{"compound": "Al", "space_group": "Fm-3m", "system": "B-O pair (interstitial B and interstitial O), 108-site supercell", "method": "r²SCAN", "remark": "not checked against measurements; only an order of magnitude, with no vibrational entropy", "log10 of the equilibrium association constant K = [XY]/([X][Y]) in dilute solution at 100 °C (pair and free-solute concentrations per host atom)": 3.8, "log10 of the equilibrium association constant K = [XY]/([X][Y]) in dilute solution at 400 °C (pair and free-solute concentrations per host atom)": 2.6}